Computed values

Formula; Symmetry; Functional; Magnetic moment per atom [Bohr magnetons per atom]
CaMn2O5; Cmcm; r²SCAN+U; 0.75
As2 Ni4 Yb1; P4_2/mnm, tetragonal; r²SCAN; 0.00
C1 Zn2; Fm-3m, cubic; r²SCAN; 0.00
K2Zr3H14; R-3m; GGA-PBE; 0.00